1. alpha-quartz SiO<sub>2</sub> in No. 154, complex of a N-for-O substitution and interstitial Li, charge +1, spin 1/2, about C1 symmetry, nucleus: Si with 3 O at 1.59 to 1.64 Å, 1 N at 1.72 Å and 1 Li at 2.58 Å, 1.72 Å from the atom with the most spin: PBEsol on HSE06 geometries local spin population from Voronoi analysis 0.005 electrons